DFT results

crystal; symmetry; functional; remark; lowest optical phonon at the zone centre (negative if imaginary) [cm⁻¹]
KAsHf2O6; Amm2; PET-OMat-S (machine-learned potential); -; -146.3
Ni3FePt4; P4/mmm, #123; PBEsol; -; 56.94
WPd2Au; R-3m, #166; PET-MAD-S 1.6 (machine-learned potential); -; 47.69
Fe3Au8; C2/m, #12; SevenNet-l3i5 (machine-learned potential); doubtful: it relaxed to a cell whose proportions differ from the given one's by over 8%; 22.83
Ba2Ru2O7; Fd-3m; SevenNet-0 (machine-learned potential); -; -57.40
ordered Mg0.8Hg0.2O; I4/m, #87; SevenNet-0 (machine-learned potential); -; 103.7
Ge2Te5; C2/m, #12; PET-MAD-S 1.6 (machine-learned potential); -; 26.12
YSc2BN4; Pmmm, #47; PET-OMat-S (machine-learned potential); -; -612.3